Simulation summary

Within PW91, a (100) slab of ordered Ga$_{0.4}$Al$_{0.6}$P$_{0.6}$As$_{0.4}$ (#44) (7.9 Å thick film) is found to have a calculated energy band gap of 1.34 eV.

A neutral Zn vacancy in ZnV2O6 (C2) (36-atom cell) was studied in AM05, where its net μ$_{spin}$ per cell equals 2 μ_B and its max. atomic spin moment m$_s$ equals 0.250 μ_B.

Magnesium replacing gallium (next to 1 As and 3 Sb) in AsGa$_3$Sb$_2$ (#156) (1 out of 12) was studied in revPBE (remark: doubtful: it includes the strain energy of another functional's geometry), where its ΔE$_{sub}$ equals 0.41 eV.

The (010) surface of α-V2O5 (Pmmn) (17.3 Å film) was studied in PBEsol, where its surface formation energy equals 0.68 J/m2.